First-principles data

At the ωB97M-V/SMD//B3LYP-D4 level, the fourth transition state in the aqueous cleavage of the Si-Sn bond of SiH3-SnH3 (a cluster model of SiGeSn) by HF2⁻ (3 further explicit waters, etchant at 1 mol/L, associative path; at this point: H transfer) shows an intrinsic atomic orbital (IAO) charge on the Si center of 1.09 e and a net atomic charge of the leaving Sn from IAO population analysis of 0.11 e. At the r2SCAN level, the $\mathrm{V_{O}}$-$\mathrm{F_{O}}$ associate in sinoite (disilicon dinitride oxide) (charge +1, C1 but nearly Cs symmetry, atom: the defect's F, with 2 Si as neighbours) shows an on-site force constant along the stiffest axis (all other atoms fixed) of 14.7 eV/Å², an intermediate principal value of the onsite force-constant tensor Φ$_{ii}$ (all other atoms clamped) of 5.02 eV/Å² and a self-force constant along the softest principal axis with the rest of the lattice frozen of 3.82 eV/Å². According to r2SCAN, (Zn, Ti)-codoped w-AlN with Zn on 8.33% and Ti on 8.33% of cation sites ((0001)-oriented film at -3% biaxial strain, single Al$_{40}$Zn$_{4}$Ti$_{4}$N$_{48}$ special quasirandom structure, monodomain) (remark: the same calculation in r2SCAN+rVV10 missed its lab check) has a substrate-clamped piezoelectric constant d$_{33}$,f in the out-of-plane direction of 2.51 pm/V. According to RPBE//rev-vdW-DF2, Rh(CH$_{2}$CHCHCH$_{2}$)* → Rh* + CH$_{2}$CHCHCH$_{2}$* on the Rh(111) surface (remark: this method puts whole depositions too far uphill) has a reaction energy at infinite separation of the adsorbed species of 0.28 eV. According to r2SCAN-D4//ωB97X-D3(BJ), the gas-phase dissociative ionization e⁻ + AlCl(OMe) → AlCl + OCH3⁺ (rearranged) + 2 e⁻ (remark: not checked against measurements) has a 0 K thermochemical threshold energy of 10.37 eV. At the PBE0-D3(BJ)//ωB97X-D3(BJ) level, gaseous [MgBr2]2 (name: magnesium dibromide dimer) shows a vertical ionization energy of 9.65 eV. At the r2SCAN+rVV10 level, TiO$_{2}$ in its anatase form (C2/m film, (101) orientation, biaxial strain of +2%, with a, b, c as in ideal anatase) (remark: not checked against measurements) shows a lattice parameter along the a axis of 3.726 angstrom, a lattice constant b of 3.850 angstrom, a c-axis length of 9.674 angstrom, a V per formula unit of 34.69 Å^3 and a maximum absolute deviation of the lattice angles α, β, γ from 90° of 1.4 deg. According to DD-RSH-CAM, the point defect $\mathrm{Ta_{Sn}}$ in α-stannous oxide (P4/nmm) (remark: a further charge may be stable; a charge may not be stable; this method missed its lab check) has a most positive stable charge state of 2 e. At the RPBE + transition-state theory with r2SCAN vibrations level, rhodium aluminide (Pm-3m) (0.2 at.% Rh-rich) (remark: the same calculation in r2SCAN missed its lab check on diffusion in compounds; a lower path may exist) shows an Arrhenius activation energy of the Al net-transport diffusion coefficient (not the tracer one) at 300 °C of 1.94 eV, a lg D of Al at 100 °C, mass-transport diffusivity rather than tracer diffusivity, D in cm² s⁻¹ of -29.6, a lg D of Al at 300 °C, mass-transport diffusivity rather than tracer diffusivity, D in cm² s⁻¹ of -20.5 and a lg D of Al at 400 °C, mass-transport diffusivity rather than tracer diffusivity, D in cm² s⁻¹ of -17.9. According to HSE06, the $\mathrm{V_{N}}$-$\mathrm{V_{B}}$ associate in c-boron nitride (lowest formation energy configuration for each q) (remark: not checked against measurements) has a lowest principal elastic dipole moment at charge -1 and E$_{F}$ = E$_{v}$ (positive sign: defect expands the lattice) of -9.6 eV, an elastic dipole P$_{mid}$ (intermediate eigenvalue, positive for outward expansion of the crystal), charge -1, E$_{F}$ = VBM of -0.6 eV and an elastic dipole tensor, max. principal value (q = -1, E$_{F}$ at VBM, > 0 for expansion) of 1.9 eV. At the ωB97X-D3(BJ) level, an intermediate of the gas-phase ligand exchange Ir(MeCp)(cod) + AlH3 → IrH(cod) + AlH2(MeCp) (singlet, with both the old and the new bonds; cod: 1,5-cyclooctadiene) shows a S − S(separated reactants) at 298 K and 1 bar of -167.5 J/(mol K), an Ir–Al bond length (additional bond between the reactants) of 2.42 angstrom, an Ir–Al Mayer BO (additional inter-reactant bond) of 0.59, an Ir–H bond length (additional bond between the reactants) of 1.74 angstrom, an Ir–H Mayer BO (additional inter-reactant bond) of 0.46 and an overall charge on the first reactant's atoms by Hirshfeld (stockholder) partitioning of -0.13 e. At the r2SCAN level, an In atom (neighbours O at 2.04, 2.08, 2.17, 2.17 and 2.32 Å; nearest metal In at 3.15 Å; 4.93 Å from the defect) at an O vacancy (charge +1; the missing O was bonded to 1 In, 1 Ga and 2 Zn; nearest metals Zn at 1.9 Å, Ga at 2.0 Å, In at 2.5 Å, Zn at 2.9 Å and Ga at 3.7 Å) in InGaZnO$_{4}$ (amorphous, quench rate = 3 K/ps) (remark: a learned potential made the glass; this form is never the stable one in HSE06) shows an integrated s spin density within the atom's PAW sphere of 0.004 electrons, a p-projected spin density integrated over the atomic PAW sphere of 0.003 electrons and a d-orbital spin population in the atom's PAW sphere of 0.001 electrons. At the ωB97X-D3(BJ) level, gaseous HfCp(NH2) (name: amido(cyclopentadienyl)hafnium) shows a shortest centre–ligand Hf–C bond distance of 2.526 angstrom, a largest Hf–C separation between centre and ligand of 2.554 angstrom, a d(Hf–N) of 2.032 angstrom and a cyclopentadienyl–hafnium–nitrogen angle of 179 deg. According to optB88-vdW//rev-vdW-DF2, the Si$_{2}$H$_{6}$(a) + I(a) → SiH$_{3}$SiH$_{2}$(a) + HI(a) step on the Si termination of TiSi(210) (axis lengths b < c < a) (remark: the same calculation in rev-vdW-DF2 missed its lab check; an adsorbate has partly split; the barrier may be far too high, as the path may not begin at the reactant's lowest pose; only an estimate, as no saddle converged) has a ΔE‡ from the separately adsorbed reactants of 2.03 eV. At the r2SCAN level, a Ga atom (bonded to 5 O; 3.87 Å from the defect) at interstitial H (charge -1; as H on metal; nearest metals Ga at 1.5 Å, Ga at 2.5 Å, In at 2.5 Å, Ga at 3.0 Å and Ga at 3.2 Å) in amorphous In-Ga oxide (In:Ga = 1:5) (remark: not checked against measurements; a learned potential made the glass; usually not the lowest form at this charge; includes a lasting rearrangement of the glass; without the cell's charged background, about 0.2 eV higher per unit of positive charge; with the core hole its sign may differ) shows a Ga 1s binding energy shift in the initial-state approximation, relative to the Ga mean in the pristine film of 0.06 eV and an initial-state gallium 1s core-electron binding energy minus that of the same atom without the defect of 0.20 eV. According to r2SCAN, SnZrNi$_{2}$ (Fm-3m) (structure optimized with r2SCAN) has a G/A (ballistic) across (001) of 0.528 ×10¹⁵ S/m², a G/A (ballistic) across (110) of 0.541 ×10¹⁵ S/m² and a G/A (ballistic) across (111) of 0.565 ×10¹⁵ S/m².